Simulation summary

r2SCAN+U run on FeGaF₆ (R3̄), temp. 300 K finished: phonon thermal conductivity = 8.6 W/(m K), κ_lat without phonon-isotope scattering = 8.6 W/(m K), lattice thermal conductivity κL for 100 nm grains = 6.6 W/(m K), lattice component of thermal diffusivity = 3.1 mm²/s, volumetric heat capacity at constant volume = 2.82 MJ/(m³ K), heat-capacity-weighted anharmonic linewidth (% of frequency) = 2.2
DFT-r2SCAN run on BABF (BaAl(BO₃)F₂) (P6̄2c), temp. 600 K finished: κL along a = 1.8 W/(m K), lattice thermal conductivity κl in the b direction = 1.8 W/(m K), LTC along the c-axis = 1.4 W/(m K)
DFT-r2SCAN run on ThAgPO (P4/nmm), at 600 K (remark: These force constants put the top of the spectrum at 499 cm⁻¹, where frozen waves give 563, so the fit is doubtful) finished: phonon thermal conductivity = 2.7 W/(m K), κ_lat without phonon-isotope scattering = 2.7 W/(m K), lattice thermal conductivity κL for 100 nm grains = 2.3 W/(m K), lattice component of thermal diffusivity = 1.2 mm²/s, volumetric heat capacity at constant volume = 2.31 MJ/(m³ K), heat-capacity-weighted anharmonic linewidth (% of frequency) = 5.3
DFT-r2SCAN run on RuPSe (P21/c), at 600 K finished: κL along a = 13 W/(m K), lattice thermal conductivity κl in the b direction = 13 W/(m K), LTC along the c-axis = 14 W/(m K)
r2SCAN+U run on O3-lithium chromium oxide, temp. 600 K finished: phonon thermal conductivity = 6.4 W/(m K), κ_lat without phonon-isotope scattering = 6.4 W/(m K), lattice thermal conductivity κL for 100 nm grains = 5.8 W/(m K), lattice component of thermal diffusivity = 1.5 mm²/s, volumetric heat capacity at constant volume = 4.37 MJ/(m³ K), heat-capacity-weighted anharmonic linewidth (% of frequency) = 6.8
DFT-r2SCAN run on CdZn3O4 (Pmn21), at 300 K finished: κL along a = 12 W/(m K), lattice thermal conductivity κl in the b direction = 10 W/(m K), LTC along the c-axis = 14 W/(m K)
r2SCAN+U run on TlCrP₂O₇ (P2₁/c), temp. 300 K finished: phonon thermal conductivity = 1.5 W/(m K), κ_lat without phonon-isotope scattering = 1.5 W/(m K), lattice thermal conductivity κL for 100 nm grains = 1.3 W/(m K), lattice component of thermal diffusivity = 0.71 mm²/s, volumetric heat capacity at constant volume = 2.05 MJ/(m³ K), heat-capacity-weighted anharmonic linewidth (% of frequency) = 2.7
r2SCAN+rVV10 run on CuP₄Se₄I (Cmce), temp. 300 K finished: phonon thermal conductivity = 0.88 W/(m K), κ_lat without phonon-isotope scattering = 0.89 W/(m K), lattice thermal conductivity κL for 100 nm grains = 0.71 W/(m K), lattice component of thermal diffusivity = 0.64 mm²/s, volumetric heat capacity at constant volume = 1.37 MJ/(m³ K), heat-capacity-weighted anharmonic linewidth (% of frequency) = 1.6
DFT-r2SCAN run on SrAlSiH (P3m1), at 600 K finished: phonon thermal conductivity = 4.5 W/(m K), κ_lat without phonon-isotope scattering = 4.5 W/(m K), lattice thermal conductivity κL for 100 nm grains = 3.4 W/(m K), lattice component of thermal diffusivity = 2.3 mm²/s, volumetric heat capacity at constant volume = 1.92 MJ/(m³ K), heat-capacity-weighted anharmonic linewidth (% of frequency) = 2.8
DFT-r2SCAN run on LaCu3S3 (P-31m), at 300 K finished: phonon thermal conductivity = 1.5 W/(m K), κ_lat without phonon-isotope scattering = 1.5 W/(m K), lattice thermal conductivity κL for 100 nm grains = 1.2 W/(m K), lattice component of thermal diffusivity = 0.75 mm²/s, volumetric heat capacity at constant volume = 2.06 MJ/(m³ K), heat-capacity-weighted anharmonic linewidth (% of frequency) = 4.7
r2SCAN+rVV10 run on SrCaMgSbAs (Cmc2₁), temp. 300 K finished: κL along a = 2.8 W/(m K), lattice thermal conductivity κl in the b direction = 1.9 W/(m K), LTC along the c-axis = 2.3 W/(m K)
DFT-r2SCAN run on Sr₄GaRuO₈ (Cmmm), temp. 600 K finished: κL along a = 2.6 W/(m K), lattice thermal conductivity κl in the b direction = 2.2 W/(m K), LTC along the c-axis = 2.6 W/(m K)
DFT-r2SCAN run on lanthanum zirconate (La₂Zr₂O₇) (C2/m), temp. 600 K finished: phonon thermal conductivity = 2.6 W/(m K), κ_lat without phonon-isotope scattering = 2.6 W/(m K), lattice thermal conductivity κL for 100 nm grains = 2.2 W/(m K), lattice component of thermal diffusivity = 1.2 mm²/s, volumetric heat capacity at constant volume = 2.14 MJ/(m³ K), heat-capacity-weighted anharmonic linewidth (% of frequency) = 6.5
DFT-r2SCAN run on CsCr5Se8 (C2/m), at 600 K finished: κL along a = 1.3 W/(m K), lattice thermal conductivity κl in the b direction = 2.8 W/(m K), LTC along the c-axis = 1.0 W/(m K)
r2SCAN+U run on Mn₃SnO₈ (P6₃mc), temp. 300 K finished: κL along a = 30 W/(m K), lattice thermal conductivity κl in the b direction = 30 W/(m K), LTC along the c-axis = 23 W/(m K)
DFT-r2SCAN run on lanthanum aluminate (LaAlO₃) (Imma), temp. 600 K finished: κL along a = 5.9 W/(m K), lattice thermal conductivity κl in the b direction = 5.2 W/(m K), LTC along the c-axis = 5.7 W/(m K)
r2SCAN+rVV10 run on KNdSiS₄ (P2₁), temp. 300 K finished: phonon thermal conductivity = 1.0 W/(m K), κ_lat without phonon-isotope scattering = 1.0 W/(m K), lattice thermal conductivity κL for 100 nm grains = 0.81 W/(m K), lattice component of thermal diffusivity = 0.69 mm²/s, volumetric heat capacity at constant volume = 1.47 MJ/(m³ K), heat-capacity-weighted anharmonic linewidth (% of frequency) = 2.9
DFT-r2SCAN run on La₂SnO₂S₃ (Pnma), temp. 300 K finished: κL along a = 2.6 W/(m K), lattice thermal conductivity κl in the b direction = 1.1 W/(m K), LTC along the c-axis = 2.4 W/(m K)
DFT-r2SCAN run on SrMoN3 (P1), at 300 K finished: κL along a = 6.5 W/(m K), lattice thermal conductivity κl in the b direction = 4.3 W/(m K), LTC along the c-axis = 4.1 W/(m K)
r2SCAN+rVV10 run on chromium disulfide (CrS₂) (R3m), temp. 300 K finished: κL along a = 72 W/(m K), lattice thermal conductivity κl in the b direction = 72 W/(m K), LTC along the c-axis = 3.3 W/(m K)
r2SCAN+rVV10 run on La₄N₂Se₃ (C2/c), temp. 600 K finished: phonon thermal conductivity = 1.4 W/(m K), κ_lat without phonon-isotope scattering = 1.4 W/(m K), lattice thermal conductivity κL for 100 nm grains = 1.2 W/(m K), lattice component of thermal diffusivity = 0.86 mm²/s, volumetric heat capacity at constant volume = 1.60 MJ/(m³ K), heat-capacity-weighted anharmonic linewidth (% of frequency) = 3.3
r2SCAN+rVV10 run on Al₂BiAs (I4̄2d), temp. 600 K finished: phonon thermal conductivity = 8.2 W/(m K), κ_lat without phonon-isotope scattering = 8.2 W/(m K), lattice thermal conductivity κL for 100 nm grains = 3.6 W/(m K), lattice component of thermal diffusivity = 5.5 mm²/s, volumetric heat capacity at constant volume = 1.50 MJ/(m³ K), heat-capacity-weighted anharmonic linewidth (% of frequency) = 0.95
DFT-r2SCAN run on AgNi2VS4 (P-42m), at 600 K finished: phonon thermal conductivity = 0.83 W/(m K), κ_lat without phonon-isotope scattering = 0.83 W/(m K), lattice thermal conductivity κL for 100 nm grains = 0.69 W/(m K), lattice component of thermal diffusivity = 0.43 mm²/s, volumetric heat capacity at constant volume = 1.94 MJ/(m³ K), heat-capacity-weighted anharmonic linewidth (% of frequency) = 7.3
r2SCAN+rVV10 run on Cu₂MnAlTe₄ (I4̄2m), temp. 300 K (remark: metallic, and in good metals electrons carry most of the heat; the lattice part leaves out scattering by electrons, so may be too high) finished: phonon thermal conductivity = 7.6 W/(m K), κ_lat without phonon-isotope scattering = 7.7 W/(m K), lattice thermal conductivity κL for 100 nm grains = 3.4 W/(m K), lattice component of thermal diffusivity = 5.3 mm²/s, volumetric heat capacity at constant volume = 1.45 MJ/(m³ K), heat-capacity-weighted anharmonic linewidth (% of frequency) = 1.4